RbO (Cmce, No. 64) was studied in r²SCAN, where its median energy of the optical transitions equals 10.54 eV.
Mn4Al2InGa (P4/mmm) (2 + 2 superlattice) was studied in GGA-PBEsol, where its energy of formation equals -0.1 eV per atom.
Within HSE12s, a 2D slab of silicon(IV) sulfide (SiS2) (2L, θ = 0°, S aligned over a deeper S atom) is found to have an electron affinity of 4.8 eV.
FeCo2Pt2Pd3 (I4mm, No. 107) ((1,1) superlattice) was studied in LDA, where its net moment equals 1.0 μB per atom.
Within r²SCAN, MnPtNi2 (I-4m2, No. 119) (remark: not the ground state) is found to have an energy of formation of -0.3 eV per atom.
Mg4NiPdAl2 (P-3m1, No. 164) ((2,2) superlattice) was studied in MACE-MPA-0 (machine-learned potential), where its bulk modulus equals 74 GPa.
NaLaNiCuAs2 (P-6m2, No. 187) ((2,2) superlattice) was studied in AM05, where its volume equals 20 Å³ per atom.
TaCoMo (Imma, No. 74) ((1,1) superlattice) was studied in HISS, where its computed band gap equals 0.0 eV.
Ti2Cu3 (I4/mmm, No. 139) was studied in HSE06, where its computed band gap equals 0.0 eV.
BaMg2CuIn (I4mm, No. 107) was studied in r²SCAN (remark: doubtful: it includes the strain energy of another functional's geometry), where its energy of formation equals -0.2 eV per atom.
Within GFN1-xTB (tight binding), B4SbAsP2 (Pm) (1 + 1 superlattice) is found to have a mean electron mass of 0.49 electron masses.
Within GGA-PBEsol, Fe3CoPdPt (P2/m, No. 10) ((2,2) superlattice) is found to have a net moment of 1.8 μB per atom.
In2NbVO8 (C2/m, No. 12) ((2,2) superlattice) was studied in MVS, where its mean electron mass equals 3.88 electron masses.
HfVSe2S2 (P-3m1, No. 164) ((2,2) superlattice) was studied in rVV10, where its density equals 5.772 g/cm³, its mean distance to the nearest neighbour equals 2.558 Å, its lattice constant a equals 3.577 Å, its lattice constant c equals 11.72 Å, its mean distance from Se to its 3 nearest neighbours equals 2.665 Å and its mean distance from S to its 3 nearest neighbours equals 2.450 Å.
Sc3GeS2 (Immm, No. 71) was studied in HSE12+SOC, where its volume equals 19 Å³ per atom.
Within GGA-PBEsol, WBO4 (I-4, No. 82) is found to have a volume of 16 Å³ per atom.